DFT results

When Ca₂Ir₂InGe₃ in Cm is calculated with DFT-r2SCAN, the mean atomic volume is 19.7 Å³/atom. We ran r2SCAN+rVV10 on Rb₂LiDyCl₆ in P2₁/c and found that its mean atomic volume is 26.8 Å³/atom.